{"compound": "tetragonal Zn₆NbZr", "space_group": "No. 123", "system": "V(Zn)⁰ defect (next to 4 Nb and 8 Zn), 32 atoms per supercell", "method": "r²SCAN", "density of states within about 0.4 eV of the Fermi energy [states/eV per atom]": 0.548}
{"compound": "D024 TiPt3", "space_group": "P63/mmc", "system": "Ca substituting for Pt (site 2 of 2), 1 in 24", "method": "HSE12", "density of states within about 0.4 eV of the Fermi energy [states/eV per atom]": 0.239}
{"compound": "cubic AlCo₂Ge", "space_group": "No. 225", "system": "Al(Ge)⁰ defect, 32-atom cell, μ_i = μ_i(pure element)", "method": "r²SCAN", "E_f [eV]": -1.18}
{"compound": "trigonal K₃V₅O₁₄ (potassium pentavanadate)", "space_group": "No. 157", "system": "N(O) defect (site 1 of 4), 1/28 substitution", "method": "r²SCAN0", "calculated E_gap (HOMO-LUMO) [eV]": 2.371, "net magnetic moment of the simulation cell (spin only) [Bohr magnetons]": 1, "largest local spin magnetic moment μ_spin [Bohr magnetons]": 0.710}
{"compound": "BaPdSbO6", "space_group": "P312", "system": "neutral H interstitial, 27-atom cell", "method": "HSE", "density of states within about 0.4 eV of the Fermi energy [states/eV per atom]": 0.367}
{"compound": "Sn₂Sc₆O", "system": "(0001) surface slab, film thickness ~10 Å, plane indexed on the ordered lattice", "method": "GGA-PBEsol", "density of states within about 0.2 eV of the Fermi energy [states/eV per atom]": 1.334}
{"compound": "rhombohedral FeLa₂LiO₆", "space_group": "No. 148", "system": "lithium-site vanadium, 1/4 substitution", "method": "GGA-PBEsol", "remark": "not the ground state", "calculated E_gap (HOMO-LUMO) [eV]": 0.000}
{"compound": "triclinic Sn₄InNi₂Y₄", "space_group": "No. 2", "system": "V(Y)⁰ defect (16-fold site), 33 atoms per supercell", "method": "SOGGA11", "density of states within about 0.4 eV of the Fermi energy [states/eV per atom]": 0.535}